Computed values

formula & symmetry & case & method & remark & shortest interatomic distance d(Ru–Ru) at the highest stress for pairs that were neighbours before straining [Å] & largest separation of initially neighboring ruthenium atoms at the highest stress reached [Å] \\
\hline
Ru & Fm-3m & under a constant hydrostatic pressure of 8 GPa, in tension along [100], other stresses relaxed, stress and strain counted from the hydrostatic state & r²SCAN & past the first instability in r2SCAN & 2.51 & 2.94 \\